Computed values

Q: What does HSE06 give for a vacant O site with NH introduced, located close to where amorphous SiO$_2$ meets amorphous InGaZnO$_4$ in model 2 (3.2 Å into the amorphous InGaZnO4 from interface 1) (remark: one site in one model; a nearby site is lower; a lower state of another sort isn't counted; a lower structure may be missing; the passivant doesn't stay bonded at the defect; includes a wider rearrangement of the stack; not checked against measurements)?
A: The E$_b$ (positive if bound) relative to an isolated NH radical at fixed charge +2 is 2.88 eV and the E$_b$ vs. free NH radical (E$_F$ = E$_{VBM}$ of a-InGaZnO$_4$, positive if bound) is 2.88 eV.

Task: estimate the HISS result for an O vacancy with added NH near the interface of amorphous Al2O3 on amorphous InGaZn4O7 (0.2 Å into the amorphous Al2O3 from interface 1) (remark: one site in one model; a nearby site is lower; a lower state of another sort isn't counted; the passivant doesn't stay bonded at the defect; not checked against measurements).
Answer: E$_b$ (positive if bound) relative to an isolated NH radical at fixed charge +1 3.97 eV

Q: What does HSE06 give for an O vacancy with added NH near the interface of amorphous HfO2 on amorphous In2O3 (5.4 Å into the amorphous HfO2 from interface 1) (remark: one site in one model; not checked against measurements)?
A: The E$_b$ (positive if bound) relative to an isolated NH radical at fixed charge +1 is 4.54 eV and the E$_b$ (positive if bound) relative to an isolated NH radical at fixed charge 0 is 6.49 eV.

Q: What does HSE06 give for a vacant O site with NH introduced, near the interface of amorphous HfO$_2$ on amorphous InGaZn$_4$O$_7$ (0.2 Å into the amorphous HfO2 from interface 1) (remark: one site in one model; not checked against measurements)?
A: The E$_b$ (positive if bound) relative to an isolated NH radical at fixed charge 0 is 6.25 eV.

Task: estimate the HSE06 result for a vacant O site with NH introduced, near the interface of amorphous Al$_2$O$_3$ on amorphous InGa$_3$Zn$_2$O$_8$ (0.3 Å into the amorphous InGa3Zn2O8 from interface 1) (remark: one site in one model; includes a wider rearrangement of the stack; a lower structure may be missing; the passivant doesn't stay bonded at the defect; not checked against measurements).
Answer: E$_b$ (positive if bound) relative to an isolated NH radical at fixed charge +2 0.28 eV and E$_b$ vs. free NH radical (E$_F$ = E$_{VBM}$ of a-InGa$_3$Zn$_2$O$_8$, positive if bound) 0.28 eV

Task: estimate the r2SCAN result for a vacant O site with NH introduced, near the interface of amorphous HfO$_2$ on amorphous InGa$_3$Zn$_2$O$_8$ (0.7 Å into the amorphous InGa3Zn2O8 from interface 1) (remark: one site in one model; a nearby site is lower; a lower state of another sort isn't counted; a lower structure may be missing; the passivant doesn't stay bonded at the defect; includes a wider rearrangement of the stack; not checked against measurements).
Answer: E$_b$ vs. free NH radical (E$_F$ = E$_{VBM}$ of a-InGa$_3$Zn$_2$O$_8$, positive if bound) 4.96 eV and binding energy relative to an isolated NH radical (positive if bound) with the Fermi level at midgap of amorphous InGa$_3$Zn$_2$O$_8$ 3.25 eV

Task: estimate the HSE06 result for a vacant O site with NH introduced, near the interface of amorphous Al$_2$O$_3$ on amorphous InGaZnO$_4$ (1.5 Å into the amorphous InGaZnO4 from interface 1) (remark: one site in one model; a nearby site is lower; a lower state of another sort isn't counted; a lower structure may be missing; not checked against measurements).
Answer: E$_b$ (positive if bound) relative to an isolated NH radical at fixed charge +2 3.31 eV, binding energy relative to an isolated NH radical (positive if bound) with the Fermi level at midgap of amorphous InGaZnO$_4$ 3.31 eV and E$_b$(NH) (free-radical reference, E$_F$ = E$_{CBM}$ of a-InGaZnO$_4$, positive if bound) 4.50 eV

Task: estimate the HSE06 result for an O vacancy with added NH near the interface of amorphous Al2O3 on bixbyite In2O3(001) (0.1 Å into the amorphous Al2O3 from interface 1) (remark: one site in one model; includes a wider rearrangement of the stack; not checked against measurements).
Answer: E$_b$ (positive if bound) relative to an isolated NH radical at fixed charge +1 2.76 eV and E$_b$ (positive if bound) relative to an isolated NH radical at fixed charge 0 4.09 eV